At the r2SCAN+D3(BJ) level, monoclinic PtSn<sub>4</sub>S<sub>9</sub>Se (Cm) shows a lattice constant a of 22.20 Å, a lattice constant b of 3.658 Å, a lattice constant c of 8.659 Å and a β of the conventional cell of 105.1 °.

At the DFT-r2SCAN level, a Li-for-Au substitution (7-fold site) in monoclinic Sn<sub>2</sub>Au<sub>3</sub>Sb<sub>2</sub> (C2/m) (1 in every 12 substituted) shows a lattice constant a of 12.91 Å, a lattice constant b of 4.421 Å, a lattice constant c of 7.178 Å, a mean distance from the doped site to its 7 nearest neighbours of 2.836 Å and a change in volume per atom of -0.572 %.